We ran RPBE on the (10-1) facet of Ca2RhIrO6 (C2/m, monoclinic) and found that its adsorption energy of OOH by RPBE is 3.25 eV.
We ran RPBE on Cu2GeTe2Se (Imm2) (remark: +3.50 eV on another face) and found that its adsorption energy of OOH by RPBE is 4.35 eV.
When the (221) surface of Pd13Te2 (P-1) (slab: large) is calculated with RPBE, the adsorption energy of OOH by RPBE is 4.12 eV.
When the (001) surface of Pd5ZnS (P4/mmm) (slab: large) is calculated with RPBE, the adsorption energy of OOH by RPBE is 4.18 eV.
When the (110) surface of RhO2 (P42/mnm) is calculated with RPBE, the adsorption energy of OOH by RPBE is 3.76 eV.
We ran RPBE on the (0001) facet of hexagonal PdTe (slab: large) and found that its adsorption energy of OOH by RPBE is 4.124 eV.
When the (0001) facet of Pt2SnTe3 (P-3m1, trigonal) is calculated with RPBE (remark: relaxed again to a volume 9% larger than its try's), the adsorption energy of OOH by RPBE is 3.46 eV.
We ran RPBE on the (110) surface of Pd16S7 (I-43m) (slab: large) and found that its adsorption energy of OOH by RPBE is 3.798 eV.